DFT results

Compound & System & Theory & Remark & Decadic logarithm of the forward rate constant in 1/s, corrected for zero-point energy, at 125 °C & Decadic logarithm of the forward rate constant in 1/s, corrected for zero-point energy, at 400 °C & Base-10 logarithm of the reverse rate constant (s⁻¹) including zero-point energy at 125 °C & Base-10 logarithm of the reverse rate constant (s⁻¹) including zero-point energy at 400 °C \\
\hline
V_O near an interface of the La-doped HfO$_{2}$/SiO$_{2}$/Si(001) stack & 0.3 Å into the amorphous SiO2 from interface 3, the second interface of SiO2 with HfO2, total charge 0, reaction: the O vacancy + H2 → 2 H on its cations & HISS + transition-state theory with a kT/h prefactor & one path at one site in one model; not checked against measurements & 10.7 & 11.8 & -6.6 & 1.6 \\